First-principles data

Crystal	Symmetry	Case	Theory	Remark	Result
gas-phase reaction GaH(AsH<sub>3</sub>)⁻ → GaH⁻ + AsH<sub>3</sub>	-	-	ωB97M-V//ωB97X-D3(BJ)	not checked against measurements	dissociation energy at 0 K 0.24 eV
gas-phase reaction Hf(iBu)(OMe)3 → Hf(OMe)3 + iBu	-	-	ωB97M(2)//PBE0-D3(BJ)	not checked against measurements	BDE_298 309.0 kJ mol⁻¹
a free-standing (001) film of 6 cation layers cut from monoclinic (P21/c) HfO2	-	with 1 HF taken up on each face per 26 Å² cell	r²SCAN+rVV10	not checked against measurements; sensitive to the arrangement of H	absolute electrostatic potential energy difference between the vacuum regions on either side of the slab 0.00 eV; ionisation energy minus that of the adsorbate-free film (taken from the bulk valence band edge, mean of both sides) 0.09 eV
oxygen-deficient La-doped rutile TiO<sub>2</sub> (2 Ti-site La and 1 O vacancy in 12 f.u.)	-	lowest arrangement found, stress-free, space group P1, the ideal rutile cell's axes a ≤ b	PBEsol	the same calculation in PBEsol on the r2SCAN+rVV10 structure missed its lab check; the rutile cell is probably only metastable; the rutile cell is partly reconstructed; the rutile cell can't hold a distortion that may lower it	electronic contribution to the permittivity along a 5.81; high-frequency dielectric constant along b 6.14; c-axis electronic dielectric constant 6.34
gas-phase reaction InCl2(NHMe) → InHCl2 + HN=CH2	-	-	PBE0-D3(BJ)	-	magnitude of the imaginary frequency at the transition state 838 cm^-1; TS C-H bond distance (cleaving bond) 1.647 angstrom; TS In-N bond distance (cleaving bond) 2.198 angstrom; R<sub>TS</sub>(In-H) for bond formation 1.890 angstrom
Ni(PF<sub>3</sub>)<sub>4</sub> adsorbate on the (101) surface of α-cristobalite SiO<sub>2</sub> with a single silanol coverage of 4.9 per nm²	-	coverage 0.61 per nm², intact	rev-vdW-DF2//r²SCAN+rVV10	the same calculation in r2SCAN+rVV10 missed its lab check	adsorption energy E<sub>ads</sub> (negative = exothermic) -0.57 eV
wurtzite zinc monoxide	P6<sub>3</sub>mc, no. 186	C on the Zn site	DD-RSH-CAM	a further charge may be stable	highest stable charge q 2 e; lowest stable charge state 0.00 e
decomposition of adsorbed CH<sub>3</sub>NH<sub>2</sub> to adsorbed CH<sub>3</sub> and adsorbed NH<sub>2</sub> on the Ru(0001) surface	-	-	harmonic transition-state theory on r²SCAN+rVV10//rev-vdW-DF2	the same calculation in rev-vdW-DF2 missed its lab check on barriers	200 °C forward rate constant, log10(k/s⁻¹) -7.4; 300 °C forward rate constant, log10(k/s⁻¹) -3.7; 400 °C forward rate constant, log10(k/s⁻¹) -1.1; log10 of the backward rate constant in site⁻¹ s⁻¹ at 300 °C and unit coverages -9.5; log10 of the reaction probability per incident gas molecule at 300 °C -7.6